formula & case & theory & remark & result \\
\hline
a 3-atom Rh cluster on Si(111), with one H on each top Si atom & lowest form found, including any reaction with the surface & DFT (PBEsol) & the same calculation in r2SCAN+rVV10 missed its lab check; it reacts with the surface, and a lower structure may well be missing & energy per atom to break the cluster up completely into isolated adatoms on the surface 0.57 eV; E_f/atom, referenced to the bulk metal 0.34 eV; Eb = (E_slab + n E_atom − E_cluster/slab)/n 6.33 eV \\
Ta_3 cluster on the clean TiN(100) surface & most stable structure located, not reacted with the substrate & r2SCAN+rVV10 & this method missed its lab check & energy per atom to break the cluster up completely into isolated adatoms on the surface 1.59 eV; E_f/atom, referenced to the bulk metal 2.53 eV; Eb = (E_slab + n E_atom − E_cluster/slab)/n 5.77 eV \\
a 2-atom Cu cluster on α-cristobalite SiO2(101) with 4.9 NH2 per nm² & lowest form found, unreacted with the surface & HSE06+D3(BJ)//r2SCAN+rVV10 & the same calculation in r2SCAN+rVV10 missed its lab check; may include a change of the surface itself; the surface is metastable, as it has a lower form & energy per atom to break the cluster up completely into isolated adatoms on the surface 0.97 eV; energy required to detach a single atom from the cluster onto the bare surface as an isolated adatom 1.95 eV; Eb = (E_slab + n E_atom − E_cluster/slab)/n 1.69 eV \\